RPBE gives the Σ3 (111)[11̄0] symmetric tilt CSL boundary in CsCl-type RhAl with Al substituted by Mn (one solute atom per 0.61 nm²) (remark: not checked against measurements) a min E_seg vs. substitutional solute in bulk RhAl (E_seg < 0: segregation favored) of 0.02 eV.